First-principles data

[transition-state theory on RPBE//r2SCAN+rVV10] α-cristobalite SiO2(101) slab terminated by 4.9 single Si–OH groups per nm² of surface, etch step (*O)SiF(CH3)2 + HF(g) + H2O(g) → *OH + H2O(g) + SiF2(CH3)2(g) (HF breaking the last Si-O back bond, with H2O as the proton's relay), 1.63 nm² cell (remark: r2SCAN+rVV10 missed its lab check on barriers): log10 k (k in s⁻¹, reaction from the adsorbed state, 25 °C) = -7.6, log10 k (k in s⁻¹, reaction from the adsorbed state, 250 °C) = 0.8, log10 k (k in s⁻¹, reaction from the adsorbed state, 600 °C) = 5.2
[r2SCAN meta-GGA] amorphous phase of In-Ga-Zn-O with 1:3:6 cation stoichiometry, O atom (bonded to 4 Zn; 3.16 Å from the defect) at an O vacancy holding one H (charge -1; as H on metal; the missing O was bonded to 1 Ga and 2 Zn; nearest metals Ga at 1.8 Å, Zn at 1.9 Å, Zn at 2.5 Å, Ga at 2.9 Å and Zn at 3.4 Å) (remark: not checked against measurements; a learned potential made the glass; it may ionize in a larger cell; metals trap two of the electrons, and in HSE06 such forms are almost never as stable as charge +1; without the cell's charged background, about 0.2 eV higher per unit of positive charge; with the core hole its sign may differ): initial-state O 1s binding energy relative to the average for oxygen in the defect-free film = 0.20 eV, O 1s BE shift (initial state only, same atom, defective minus pristine) = 0.13 eV
[r2SCAN meta-GGA] amorphous oxide of Ga and Zn in the atomic ratio 2:1, O atom (bonded to 3 Ga; 3.98 Å from the defect) at interstitial H (charge -1; as H on metal; nearest metals Zn at 1.6 Å, Zn at 1.7 Å, Zn at 2.8 Å, Ga at 3.0 Å and Zn at 3.1 Å) (remark: not checked against measurements; a learned potential made the glass; usually not the lowest form at this charge; without the cell's charged background, about 0.2 eV higher per unit of positive charge; with the core hole its sign may differ): initial-state O 1s binding energy relative to the average for oxygen in the defect-free film = -0.43 eV, O 1s BE shift (initial state only, same atom, defective minus pristine) = -0.04 eV
[r2SCAN on HSE06 geometries] 3C-SiC (F-43m), Au on Si's site, 3C polytype, charge 0, spin 3/2, about Td symmetry, nucleus: Si with 4 C at 1.85 to 1.89 Å, 3.12 Å from the atom with the most spin, mean of 12 alike (remark: the isotropic part lacks core polarization): isotropic hyperfine interaction with the ²⁹Si nucleus = 3.62 MHz, ²⁹Si anisotropic hyperfine parameter b (with A∥ = a + 2b) = -0.24 MHz